Calculated properties

Task: estimate the PET-OMat-S (machine-learned potential) result for Mn3Se2 (P4mm, no. 99).
Answer: formation energy -0.2 eV atom⁻¹